When As substituting for Si (As$_{\mathrm{Si}}$) in low quartz (SiO$_2$) (charge 0, spin 1/2, about C2 symmetry, nucleus: O with 1 Si at 1.62 Å and 1 As at 1.82 Å, 1.82 Å from the atom with the most spin, mean of 2 alike) is calculated with PBEsol on HSE06 geometries (remark: this charge is never the stable one), the a$_{iso}$(¹⁷O) is -114 MHz, the electron–nuclear dipolar coupling constant T for ¹⁷O (A∥ = A$_{iso}$ + 2T) is -37.5 MHz, the ¹⁷O quadrupolar coupling constant C$_Q$ is -5.59 MHz and the N↑ − N↓ in the atom's Voronoi cell is 0.226 electrons.
When Ru substituting for Hf (Ru$_{\mathrm{Hf}}$) in monoclinic HfO$_2$ [P2$_1$/c, no. 14] (charge -3, spin 1/2, about C1 symmetry, nucleus: O with 3 Hf at 2.05 to 2.15 Å, 3.11 Å from the atom with the most spin) is calculated with DD-PBE0 on HSE06 geometries (remark: this charge is never the stable one), the a$_{iso}$(¹⁷O) is -9.79 MHz, the electron–nuclear dipolar coupling constant T for ¹⁷O (A∥ = A$_{iso}$ + 2T) is -2.77 MHz, the ¹⁷O quadrupolar coupling constant C$_Q$ is -0.74 MHz and the N↑ − N↓ in the atom's Voronoi cell is 0.023 electrons.
When an Al-site vacancy next to C substituting for Al (V$_{\mathrm{Al}}$–C$_{\mathrm{Al}}$) in α-Al$_2$O$_3$ (charge +2, spin 2, about C1 symmetry, nucleus: O with 3 Al at 1.87 to 1.94 Å, 5.07 Å from the atom with the most spin, mean of 2 alike) is calculated with DFT-HSE06 (remark: the ground state is unsure), the a$_{iso}$(¹⁷O) is -12.0 MHz, the electron–nuclear dipolar coupling constant T for ¹⁷O (A∥ = A$_{iso}$ + 2T) is -30.2 MHz, the ¹⁷O quadrupolar coupling constant C$_Q$ is -13.1 MHz, the EFG asymmetry parameter η is 0.20, the N↑ − N↓ in the atom's Voronoi cell is 0.776 electrons and the spin-up minus spin-down s occupation in the atom's PAW sphere is 0.012 electrons.
We ran PBEsol on HSE06 geometries on interstitial Zr in monoclinic ZrO2 [P21/c] (charge +3, spin 1/2, about C1 symmetry, nucleus: O with 4 Zr at 2.07 to 2.30 Å, 4.02 Å from the atom with the most spin) and found that its a$_{iso}$(¹⁷O) is -0.11 MHz, its electron–nuclear dipolar coupling constant T for ¹⁷O (A∥ = A$_{iso}$ + 2T) is -2.30 MHz, its ¹⁷O quadrupolar coupling constant C$_Q$ is 0.70 MHz and its N↑ − N↓ in the atom's Voronoi cell is 0.018 electrons.
We ran PBEsol on HSE06 geometries on Cu on Hf's site in HfZrO4 [Pc] (polar orthorhombic phase, Hf and Zr in alternate (001) planes, charge +1, spin 2, about C1 symmetry, nucleus: O with 2 Zr at 2.11 to 2.23 Å, 1 Hf at 2.21 Å and 1 Cu at 2.22 Å, 2.22 Å from the atom with the most spin) (remark: this charge is never the stable one; a lower, rearranged state exists; not a gapped ground state in this method) and found that its a$_{iso}$(¹⁷O) is -6.91 MHz, its electron–nuclear dipolar coupling constant T for ¹⁷O (A∥ = A$_{iso}$ + 2T) is -4.61 MHz, its ¹⁷O quadrupolar coupling constant C$_Q$ is -1.98 MHz and its N↑ − N↓ in the atom's Voronoi cell is 0.127 electrons.
We ran PBEsol on HSE06 geometries on a Si-site vacancy (V$_{\mathrm{Si}}$) in hafnon (HfSiO$_4$) (charge -2, spin 1, about C2 symmetry, nucleus: O with 2 Hf at 2.05 to 2.13 Å and 1 O at 2.22 Å, with the most spin, mean of 2 alike) (remark: this charge is never the stable one) and found that its a$_{iso}$(¹⁷O) is -23.0 MHz, its electron–nuclear dipolar coupling constant T for ¹⁷O (A∥ = A$_{iso}$ + 2T) is -54.7 MHz, its ¹⁷O quadrupolar coupling constant C$_Q$ is -11.7 MHz and its N↑ − N↓ in the atom's Voronoi cell is 0.745 electrons.
When an O-site vacancy next to N substituting for O (V$_{\mathrm{O}}$–N$_{\mathrm{O}}$) in rutile GeO$_2$ [P4$_2$/mnm, no. 136] (charge +2, spin 1/2, about C2v symmetry, nucleus: O with 3 Ge at 1.88 to 1.92 Å, 2.58 Å from the atom with the most spin, mean of 4 alike) is calculated with DFT-HSE06, the a$_{iso}$(¹⁷O) is -7.27 MHz, the electron–nuclear dipolar coupling constant T for ¹⁷O (A∥ = A$_{iso}$ + 2T) is -4.85 MHz, the ¹⁷O quadrupolar coupling constant C$_Q$ is 7.69 MHz, the EFG asymmetry parameter η is 0.28, the N↑ − N↓ in the atom's Voronoi cell is 0.023 electrons and the spin-up minus spin-down s occupation in the atom's PAW sphere is 0.001 electrons.